First-principles data

When the (010) surface of ordered Sb2S1.5Te1.5 in C2/m, No. 12 (4.1 Å film) is calculated with LDA, the calculated lowest direct band-gap energy E_dir is 1.290 eV.